Computed values

Crystal  Case  Method  Remark  Result
interstitial F in amorphous InGaZnO₄ (cooling rate of 270 × 10¹² K/s)  avg. over sites  r2SCAN  a learned potential made the glass; not checked against measurements; a lower hop is often missed; one hop doesn't show how mobile it is  lowest single-hop barrier (charge -1, F moves to another place) 0.95 eV
O_i defect in amorphous In-Ga-Zn oxide, cation ratio In:Ga:Zn = 2:1:1  avg. over sites  HSE06 (relaxed in HSE06)  a learned potential made the glass; not checked against measurements; it may sooner change its charge at most sites; a lower hop is often missed  lowest single-hop barrier (charge -2, the spare oxide ion moves on) 0.91 eV; lowest single-hop barrier (charge 0, the O-O bond passes to another pair of O) 1.41 eV
interstitial N₂ molecule in 1:2:1 amorphous In-Ga-Zn oxide (ratio In:Ga:Zn)  averaged over sites bordering voids  HSE06 (relaxed in HSE06)  a learned potential made the glass; not checked against measurements; a lower hop is often missed; one hop doesn't show how mobile it is  lowest single-hop barrier (charge 0, N2 moves to another place) 2.14 eV